Simulation summary

Pca2₁ Hf0.5Zr0.5O2 with La on 6.25% and Ta on 6.25% of the cation sites (ε = 0% (biaxial), (001) film, Hf14Zr14La2Ta2O64 SQS supercell, uniform P reversal, spacer and polar layers trading places) was studied in r2SCAN (remark: not checked against measurements), where its energy difference between the reversed and initial states at fixed dopant positions equals -4.5 meV per formula unit and its spontaneous polarization Ps (half the switched charge along c) equals 49.2 μC/cm2. an electrically neutral 180° domain boundary in a monolayer of GeS in the SnS structure type (at +2% strain along the armchair axis with the other axis held, started between two rows, two walls per 10 cells) was studied in r2SCAN+rVV10 (remark: not checked against measurements; the wall may be at a saddle, and functionals differ widely), where its DW energy EDW (negative if the striped state is preferred) equals 172.58 meV/Å, its wall width (steepest-slope definition, between rows) equals 2.0 Å and its ratio of the peak polar displacement between domain walls to that of the monodomain layer equals 1.04. the gas-phase dissociation SbMe2(NiPr2) → SbMe(NiPr2) + CH3 was studied in PBE0-D3(BJ)//ωB97X-D3(BJ) (remark: not checked against measurements), where its dissociation energy at 0 K equals 2.40 eV. SiBr2(ads) on HfSi(210) (Si-term., b < c < a) was studied in RPBE//rev-vdW-DF2 (remark: the same calculation in rev-vdW-DF2 missed its lab check on binding energies; some starts fell apart, so it may be short-lived), where its free energy of adsorption with harmonic vibrational contributions at 200 °C and 10 Pa equals -0.54 eV, its free energy of adsorption with harmonic vibrational contributions at 300 °C and 10 Pa equals -0.29 eV and its free energy of adsorption with harmonic vibrational contributions at 400 °C and 10 Pa equals -0.03 eV. Within LDA, wurtzite AlN alloyed with Ca and Hf at 8.33% and 8.33% of the cation sites, respectively (biaxially strained (0%) (0001) film, single Al40Ca4Hf4N48 SQS, coherent polarization reversal through the layered hexagonal phase) (remark: the same calculation in r2SCAN+rVV10 missed its lab check; real films switch at far lower fields) is found to have a homogeneous-switching coercive field from the path's steepest slope, forward of 29.4 MV/cm and an ideal coercive field from the steepest point of the switching energy profile, backward of 28.0 MV/cm. Within r2SCAN, Nb on the Y site (Nb_{Y}) in YAG (Y3Al5O12) is found to have a closest niobium–oxygen distance, charge state -1 of 2.33 Å and a Nb displacement from the ideal lattice site, charge state -1 of 0.00 Å. Ti at the coincidence interface of Ir(111) with Ta-terminated WC-type TaN(0001) (one solute atom per 1.02 nm², matched at 16:13 surface cells, rotated by 13.9°, TaN strained by 2.7% and 2.7%) was studied in r2SCAN (remark: not checked against measurements; an idealized interface, with no sites tried inside the TaN; the host has moments that may be an artifact; the conductor would break within itself first), where its free-surface segregation energy, solute on the TaN fracture surface, referenced to a substitutional site in bulk iridium (negative if bound) equals 2.43 eV. Within LAK on r2SCAN geometries, an H atom (neighbours Ga at 1.58 Å (which has 3 O); nearest O at 2.69 and 2.90 Å) at an O vacancy holding one H (charge 0; as H on metal; the missing O was bonded to 1 In and 2 Ga; nearest metals Ga at 1.7 Å, In at 2.1 Å, Ga at 2.4 Å, In at 3.0 Å and Ga at 3.6 Å) in amorphous indium gallium oxide with an atomic In:Ga ratio of 1:2 (remark: a learned potential made the glass; it may ionize in a larger cell; this form is never the stable one in HSE06) is found to have an integrated s spin density within the atom's PAW sphere of 0.018 electrons. Within r2SCAN-D4/SMD//B3LYP-D4, Sn-O bond scission in Sn(OH)3-OSi(OH)3 (Sn silicate cluster model) by H2O2 in water without O-O bond cleavage (3 additional explicit waters, etchant concentration 1 mol/L, via initial coordination of the entering group to the metal) (remark: this method missed its lab check; includes the metal's uptake of water; the metal may hold too few waters; forms with a further bridge, which can be much lower, were left out) is found to have a G(product complex) − G(separated reactants) at 25 °C of -35.4 kJ/mol. Within r2SCAN+rVV10, Pca2₁ HfO2 with 3.12% Sc on cation sites and 1.56% H on anion sites (stress-free cell, one SQS of composition Hf31ScO63H, uniform +P to -P reversal, polar ↔ spacer layers) (remark: not checked against measurements; another path to the same state is lower) is found to have an activation barrier for ferroelectric switching of 97.2 meV per formula unit. Within r2SCAN, a free-standing (010) slab, 3.16 nm thick, of orthorhombic HfSi2 in #63 (atomic layers: 21, termination: Si on Hf (both faces), unrelaxed first interlayer spacing: 2.10 Å, temperature: 300 K, current direction: [100]) (remark: not checked against measurements) is found to have a ballistic conductance per unit width for a Fermi level shift of -0.2 eV of 15.6 G₀/nm, a ballistic conductance per unit width for a Fermi level shift of -0.1 eV of 15.2 G₀/nm, a ballistic conductance per unit width for a Fermi level shift of +0.1 eV of 14.6 G₀/nm and a ballistic conductance per unit width for a Fermi level shift of +0.2 eV of 16.7 G₀/nm. the ionization equilibrium [Pt(C2HO4)(H2O)3]⁺ ⇌ H⁺ + [Pt(C2O4)(H2O)2] + H2O in aqueous media (ligand, in any protonation state: oxalate) was studied in DLPNO-CCSD(T)/CBS//B3LYP-D4 plus ωB97M-V/SMD solvation with no outer waters and a literature proton hydration energy (remark: the same calculation in ωB97M-V/SMD missed its lab check; the method's mean absolute error on like measurements is 4.4 log units), where its acidity constant pK_a at 25 °C equals -8.4.